hexagonal InCa3AsO3 in P63/mmc | HSE06 hybrid DFT | calculated electronic band gap 0.82 eV